## CH3-terminated Si(111) (one CH3 per top-layer Si), etch step (*Si)3Si(CH3) + HCl(g) → (*Si)2SiCl(CH3) + *SiH (HCl breaking the Si-Si back bond), computational cell spanning 1.15 nm² in the surface plane
HSE06-D3(BJ)//r2SCAN+rVV10 with a ωB97M-V cluster correction results
remark: not checked against measurements
adsorption energy ΔE_ads of the unreacted species (more negative = more strongly bound): -0.12 eV
ΔE (separated reactants → product): 0.86 eV

## amorphous SiO2 surface with 4.1 OH nm⁻², etch step (*O)3Si(OH) + HCl(g) → (*O)3SiCl + H2O(g) (HCl replacing OH), site with one Si atom initially bonded to four O atoms (1.59, 1.61, 1.64, 1.65 Å), 1.45 nm² surface cell
ωB97M-V//r2SCAN+rVV10 with a CCSD(T) cluster correction results
remark: not checked against measurements; one patch of a glass that a learned potential made; one site of one small amorphous model; the surface is metastable, as it has a lower form
adsorption energy E_ads prior to reaction, with negative values for exothermic adsorption: -0.39 eV
energy change of reaction, separated reactants to products after desorption: 0.49 eV
reaction energy to the adsorbed products, referenced to the separated reactants, excluding desorption: 0.28 eV
E_des of the gaseous product: 0.21 eV